DFT results

With r²SCAN, we obtain for MnLa<sub>2</sub>NaS<sub>5</sub> (I4/mcm) an E<sub>f</sub> of -1.78 eV/atom.
With r²SCAN, we obtain for CrKF<sub>3</sub> (Pm-3m) an E<sub>f</sub> of -2.86 eV/atom.